First-principles data

A Ga substitutional on Al (Ga(Al)) in alpha-alumina (spin magnetic moments of 1 and 0 μB in charge states +1 and 0, respectively) was studied in HISS (remark: such barriers missed their lab check, and real ones can be far lower), where its classical hole-capture energy barrier from the crossing of the configuration-coordinate curves, initial charge 0 equals 0.15 eV. Within DFT-HSE06, P on O's site in InGaZnO4 (space group P2/m) (with its cations ordered, on the O site with 3 In + 1 Zn neighbours at a mean 2.12 Å, net spin 1 μB at charge +6 and 0 μB at charge +5) (remark: it has rearranged away from the named sites; one charge is never the lowest (negative U); an unsure charge correction; from an extrapolated curve; such barriers missed their lab check, and real ones can be far lower) is found to have a classical electron capture barrier at charge +6 from the configuration coordinate diagram of 1.15 eV. Ti in an interstitial position (Ti(i)) in monoclinic hafnium oxide (spin magnetic moments of 0 and 1 μB in charge states +4 and +3, respectively) was studied in DFT-HSE06 (remark: from an extrapolated curve; such barriers missed their lab check, and real ones can be far lower), where its classical electron capture barrier at charge +4 from the configuration coordinate diagram equals 1.82 eV. Mg on Si's site in diamond cubic Si (space group Fd-3m) (net spin 3 μB at charge +1 and 2 μB at charge 0) was studied in DD-r2SCAN (remark: the spin is unsure; from an extrapolated curve; such barriers missed their lab check, and real ones can be far lower), where its classical electron capture barrier at charge +1 from the configuration coordinate diagram equals 1.18 eV and its classical hole-capture energy barrier from the crossing of the configuration-coordinate curves, initial charge 0 equals 0.01 eV. Within DD-r2SCAN, Rh in an interstitial position (Rh(i)) in GaN (gallium nitride) (spin magnetic moments of 1 and 2 μB in charge states +2 and +1, respectively) (remark: from an extrapolated curve; such barriers missed their lab check, and real ones can be far lower) is found to have a classical hole-capture energy barrier from the crossing of the configuration-coordinate curves, initial charge +1 of 0.24 eV. Within DFT-r2SCAN, Ni on Si's site in 4H-SiC (space group P63mc) (on the hexagonal site of Si, net spin 2 μB at charge 0 and 3 μB at charge -1) (remark: from an extrapolated curve; such barriers missed their lab check, and real ones can be far lower) is found to have a classical hole-capture energy barrier from the crossing of the configuration-coordinate curves, initial charge -1 of 0.35 eV. Within DFT-HSE06, a silicon–nitrogen divacancy (V(Si)–V(N)) in beta-silicon nitride (N site, CN = 3 (Si), d_avg = 1.73 Å, M = 1 μB (q = 0), 0 μB (q = -1), metastable at q = -1) (remark: from an extrapolated curve; such barriers missed their lab check, and real ones can be far lower) is found to have a classical hole-capture energy barrier from the crossing of the configuration-coordinate curves, initial charge -1 of 0.63 eV. Within DD-r2SCAN, the vacancy–B complex (V(O)–B(Si)) in α-quartz silica (spin magnetic moments of 0 and 1 μB in charge states +1 and 0, respectively, metastable in charge state +1) (remark: the carrier changes its orbital on the way; from an extrapolated curve; such barriers missed their lab check, and real ones can be far lower) is found to have a classical electron capture barrier at charge +1 from the configuration coordinate diagram of 0.37 eV. A native Ga interstitial (Ga(i)) in monoclinic gallium oxide (spin magnetic moments of 0 and 1 μB in charge states +3 and +2, respectively) was studied in DFT-HSE06 (remark: one charge is never the lowest (negative U); the host also self-traps holes; such barriers missed their lab check, and real ones can be far lower), where its classical hole-capture energy barrier from the crossing of the configuration-coordinate curves, initial charge +2 equals 0.84 eV.